Simulation summary

r²SCAN+rVV10 run on a free-standing (010) film of 5 cation layers cut from monoclinic (P21/c) ZrO2, bare (remark: not checked against measurements) finished: mean bond length of O bound to 2 cations (at the surface) = 1.99 Å, mean Bader charge of O bound to 2 cations (at the surface) = -1.24 e, mean bond length of O bound to 4 cations (at the surface) = 2.23 Å, mean Bader charge of O bound to 4 cations (at the surface) = -1.38 e